First-principles data

We ran r2SCAN+rVV10 on triclinic GaLaBa2Te5 (#2) and found that its hole effective mass at 12° from the c* axis is 0.26 m_0, its hole effective mass at 4° from the b axis is 1.2 m_0 and its hole eff. mass (8° from bc-plane normal) is 1.6 m_0.
When FrNpTe2 (P63/mmc) is calculated with r2SCAN+rVV10, the ab-plane hole mass is 0.65 m_0 and the effective mass of holes in the c direction is 1.2 m_0.
When BaYZn3GaO7 (P63mc) is calculated with r²SCAN, the ab-plane hole mass is 2.0 m_0.
We ran r2SCAN+U+rVV10 on MoOCl3 (P21/c) and found that its hole effective mass at 7 degrees from the crystallographic c direction is 3.7 m_0 and its hole eff. mass (7° from bc-plane normal) is 22 m_0.
When Hg4CdAs2I4 (P21) is calculated with r2SCAN+rVV10, the hole effective mass at 8° from [101] is 1.7 m_0, the hole effective mass at 6° from [10−1] is 2.7 m_0 and the b-axis hole effective mass is 4.7 m_0.
When triclinic C22H24CdCl2N8O2S2 (#2) is calculated with r2SCAN+rVV10, the hole effective mass at 2° from the a axis is 4.7 m_0 and the hole effective mass at 10° from [111] is 35 m_0.
We ran r²SCAN on tetragonal CsNaS2H2 (#87) and found that its ab-plane hole mass is 2.0 m_0 and its effective mass of holes in the c direction is 12 m_0.
When monoclinic SnThIn2Te4 (#10) is calculated with r2SCAN+rVV10, the b-axis hole effective mass is 0.15 m_0, the hole effective mass at 13° from [101] is 0.23 m_0 and the hole effective mass at 16° from [10−1] is 0.67 m_0.
When trigonal sulfur (#154) is calculated with r2SCAN+rVV10, the ab-plane hole mass is 3.2 m_0 and the effective mass of holes in the c direction is 0.86 m_0.
When tetragonal CeOSe (#129) is calculated with r²SCAN, the ab-plane hole mass is 0.32 m_0 and the effective mass of holes in the c direction is 0.59 m_0.
We ran r2SCAN+rVV10 on tetragonal Pb4Te3S (#123) and found that its ab-plane hole mass is 0.18 m_0 and its effective mass of holes in the c direction is 0.22 m_0.
When rhombohedral CrZn2CsBr8 (#148) is calculated with r2SCAN+U+rVV10, the ab-plane hole mass is 3.3 m_0 and the effective mass of holes in the c direction is 45 m_0.
When monoclinic Sn2ZrF8 (#12) is calculated with r2SCAN+rVV10, the b-axis hole effective mass is 1.4 m_0, the hole eff. mass (5° from bc-plane normal) is 1.4 m_0 and the hole effective mass at 5 degrees from the crystallographic c direction is 4.3 m_0.
We ran r2SCAN+rVV10 on orthorhombic arsenic trichloride (#19) and found that its m*_h,a is 2.6 m_0, its b-axis hole effective mass is 4.7 m_0 and its effective mass of holes in the c direction is 9.9 m_0.
We ran r2SCAN+rVV10 on Y2GeCl8 (C2/m) and found that its hole effective mass at 30° from the c* axis is 2.3 m_0, its b-axis hole effective mass is 2.3 m_0 and its hole effective mass at 10° from [10−1] is 8.8 m_0.
We ran r2SCAN+rVV10 on orthorhombic iridium hexafluoride and found that its m*_h,a is 19 m_0 and its effective mass of holes in the c direction is 34 m_0.
When orthorhombic RhY2SbO7 (#74) is calculated with r²SCAN, the m*_h,a is 1.2 m_0, the effective mass of holes in the c direction is 1.8 m_0 and the b-axis hole effective mass is 2.7 m_0.
When trigonal BiBaAtO6 (#149) is calculated with r²SCAN, the ab-plane hole mass is 5.0 m_0 and the effective mass of holes in the c direction is 36 m_0.
When monoclinic mercury(II) hydroxide nitrate (#14) is calculated with r2SCAN+rVV10, the hole eff. mass (5° from bc-plane normal) is 4.2 m_0, the b-axis hole effective mass is 15 m_0 and the hole effective mass at 5 degrees from the crystallographic c direction is 32 m_0.
When GdRuO4 (C2/c) is calculated with r²SCAN, the hole eff. mass (17° from bc-plane normal) is 6.7 m_0, the hole effective mass at 17 degrees from the crystallographic c direction is 9.4 m_0 and the b-axis hole effective mass is 11 m_0.
When Ho2O2(SO4) (C2/c) is calculated with r²SCAN, the b-axis hole effective mass is 1.3 m_0 and the effective mass of holes in the c direction is 1.9 m_0.
When rhombohedral Bi2PbPo2S2 (#166) is calculated with r2SCAN+rVV10, the ab-plane hole mass is 0.18 m_0 and the effective mass of holes in the c direction is 0.16 m_0.
We ran r2SCAN+U on triclinic Ni5Li3OF11 (#1) and found that its hole eff. mass (12° from bc-plane normal) is 3.4 m_0 and its hole effective mass at 9° from the b axis is 7.8 m_0.
When monoclinic NaCs2BP2 (#12) is calculated with r2SCAN+rVV10, the b-axis hole effective mass is 2.3 m_0, the hole effective mass at 8 degrees from the crystallographic c direction is 2.5 m_0 and the hole eff. mass (8° from bc-plane normal) is 8.3 m_0.